Simulation summary

* Ba5Cr5O14 (space group P-3m1), double counting: fixed, kelvin: 600: r²SCAN+DMFT at 600 K with a fixed double counting, paramagnetic PM-state E_gap (DMFT) 0.0 eV, largest screened local moment along one axis from paramagnetic DMFT 2.72 μB, maximum instantaneous local moment along a single axis (DMFT) 2.93 μB
* Ni2GeO4 (space group Fd-3m), double counting: following, kelvin: 600: r²SCAN+DMFT at 600 K, paramagnetic PM-state E_gap (DMFT) 4.4 eV, largest screened local moment along one axis from paramagnetic DMFT 1.88 μB, maximum instantaneous local moment along a single axis (DMFT) 1.91 μB